monoclinic RaCaCl$_{4}$ in P2/c, no. 13 by r2SCAN + spin-orbit coupling → spin splitting ΔE$_{VB}$ 0.00 meV, k-linear spin-splitting coefficient of the valence band 0.00 eV Å, spin splitting Δ$_{CB}$ 0.00 meV, conduction-band spin-splitting coefficient α 0.00 eV Å
monoclinic C$_{4}$H$_{8}$CdCl$_{2}$N$_{8}$ in P2$_{1}$/c, no. 14 by r2SCAN + spin-orbit coupling → spin splitting ΔE$_{VB}$ 0.00 meV, k-linear spin-splitting coefficient of the valence band 0.00 eV Å, spin splitting Δ$_{CB}$ 0.00 meV, conduction-band spin-splitting coefficient α 0.00 eV Å
monoclinic LaGeN$_{2}$ in C2/c, no. 15 by r2SCAN + spin-orbit coupling → spin splitting ΔE$_{VB}$ 0.00 meV, k-linear spin-splitting coefficient of the valence band 0.00 eV Å, spin splitting Δ$_{CB}$ 0.00 meV, conduction-band spin-splitting coefficient α 0.00 eV Å
orthorhombic GaAl$_{4}$Sb$_{5}$ in Imm2, no. 44 by r2SCAN + spin-orbit coupling → spin splitting ΔE$_{VB}$ 0.00 meV, spin splitting Δ$_{CB}$ 4 meV
AgGaSnTe4 in I-4 by r2SCAN + spin-orbit coupling → spin splitting ΔE$_{VB}$ 0.00 meV, k-linear spin-splitting coefficient of the valence band 0.19 eV Å, spin splitting Δ$_{CB}$ 0.00 meV, conduction-band spin-splitting coefficient α 0.13 eV Å
triclinic C$_{8}$H$_{6}$F$_{3}$N$_{5}$O$_{2}$ in P-1, no. 2 by r2SCAN + spin-orbit coupling → spin splitting ΔE$_{VB}$ 0.00 meV, k-linear spin-splitting coefficient of the valence band 0.00 eV Å, spin splitting Δ$_{CB}$ 0.00 meV, conduction-band spin-splitting coefficient α 0.00 eV Å
(NH4)2CO3·H2O in Pnma by r2SCAN + spin-orbit coupling → spin splitting ΔE$_{VB}$ 0.00 meV, k-linear spin-splitting coefficient of the valence band 0.00 eV Å, spin splitting Δ$_{CB}$ 0.00 meV, conduction-band spin-splitting coefficient α 0.00 eV Å
CsRbLiI3 in Cmcm by r2SCAN + spin-orbit coupling → spin splitting ΔE$_{VB}$ 0.00 meV, k-linear spin-splitting coefficient of the valence band 0.00 eV Å, spin splitting Δ$_{CB}$ 0.00 meV, conduction-band spin-splitting coefficient α 0.00 eV Å